First-principles data

Within r2SCAN meta-GGA, Ba2SrZn [#123] is found to have a field gradient Vzz (Ba) of 1.50 ×10²¹ V/m², a quadrupole coupling size (Ba) of 8.54 MHz, a highest NQR line (Ba) of 4.27 MHz, a field gradient Vzz (Sr) of -2.39 ×10²¹ V/m², a quadrupole coupling size (Sr) of 17.6 MHz and a highest NQR line (Sr) of 2.94 MHz.

Mg4Pt2Ga3 [#12] was studied in r2SCAN meta-GGA, where its field gradient Vzz (Pt) equals -8.52 ×10²¹ V/m² and its field gradient's asymmetry (Pt) equals 0.58.

MgPd14Pt [#123] was studied in r2SCAN meta-GGA, where its field gradient Vzz (Pt) equals 2.42 ×10²¹ V/m² and its field gradient's asymmetry (Pt) equals 0.00.

Within r2SCAN+rVV10, RbHgAsSe3 [#11] is found to have a field gradient Vzz (Hg) of 15.8 ×10²¹ V/m² and a field gradient's asymmetry (Hg) of 0.81.

Within r2SCAN meta-GGA, Ce5AgSn3 [P63/mcm] is found to have a field gradient Vzz (Sn) of -3.47 ×10²¹ V/m² and a field gradient's asymmetry (Sn) of 0.19.

Within r2SCAN meta-GGA, Ca2PdPtZn [Imm2] is found to have a field gradient Vzz (Pt) of -31.0 ×10²¹ V/m² and a field gradient's asymmetry (Pt) of 0.87.

Ba9Al4 [#87] was studied in r2SCAN meta-GGA, where its field gradient Vzz (Al) equals -0.75 ×10²¹ V/m², its field gradient's asymmetry (Al) equals 0.74, its quadrupole coupling size (Al) equals 2.65 MHz and its highest NQR line (Al) equals 0.731 MHz.

Within r2SCAN+rVV10, AgAu2SnTe4 [#121] is found to have a field gradient Vzz (Au) of -0.99 ×10²¹ V/m², a field gradient's asymmetry (Au) of 0.00, a quadrupole coupling size (Au) of 13.1 MHz and a highest NQR line (Au) of 6.56 MHz.

TiV5Ir2 [P-4m2] was studied in r2SCAN meta-GGA, where its field gradient Vzz (Ir) equals -2.77 ×10²¹ V/m², its field gradient's asymmetry (Ir) equals 0.26, its quadrupole coupling size (Ir) equals 54.7 MHz and its highest NQR line (Ir) equals 27.6 MHz.

Within r2SCAN meta-GGA, Ca2Os2Ge2C [#12] is found to have a field gradient Vzz (Os) of -5.68 ×10²¹ V/m² and a field gradient's asymmetry (Os) of 0.20.

Within r2SCAN meta-GGA, Y2Pt3Ge [#166] is found to have a field gradient Vzz (Pt) of 13.7 ×10²¹ V/m² and a field gradient's asymmetry (Pt) of 0.71.

CaNiPtGe2 [I-4m2] was studied in r2SCAN meta-GGA, where its field gradient Vzz (Pt) equals -0.56 ×10²¹ V/m², its field gradient's asymmetry (Pt) equals 0.00 and its field gradient's asymmetry (Ge) equals 0.14.

Within r2SCAN meta-GGA, Zr12IrIn3 [P4/mmm] is found to have a field gradient Vzz (Ir) of 7.45 ×10²¹ V/m², a field gradient's asymmetry (Ir) of 0.00, a quadrupole coupling size (Ir) of 147 MHz and a highest NQR line (Ir) of 73.5 MHz.

NiIrF6 [#148] was studied in r2SCAN+U, where its field gradient Vzz (Ni) equals -0.046 ×10²¹ V/m², its quadrupole coupling size (Ni) equals 0.181 MHz, its highest NQR line (Ni) equals 0.090 MHz, its field gradient Vzz (Ir) equals 44.1 ×10²¹ V/m² and its field gradient's asymmetry (Ir) equals 0.00.

Within r2SCAN meta-GGA, La2PtZn7 [#115] is found to have a field gradient Vzz (Pt) of 16.7 ×10²¹ V/m² and a field gradient's asymmetry (Pt) of 0.00.

Within r2SCAN meta-GGA, GdPt2Sn [#194] is found to have a field gradient Vzz (Pt) of -7.20 ×10²¹ V/m² and a field gradient's asymmetry (Pt) of 0.00.